MACE-MPA-0 (machine-learned potential) run on BaPdSi3 [I4mm], (100) facet, 4.4 Å thin film finished: surface formation energy = 0.66 J m⁻²
HISS run on Cd2GeSe4 [I-42m], (101) facet, 5.2 Å thin film finished: E_vac − E_VBM = 6.89 eV
LDA run on ScGaAl, (001)-oriented film, ca. 8 Å thick, in the ordered crystal's own setting, outermost Ga sites occupied by Ge finished: vacuum work function = 3.15 eV
PET-OMat-S+D3(BJ) (machine-learned potential) run on AuGaTe2 [I-42d] finished: atomic volume = 29.9 Å3/atom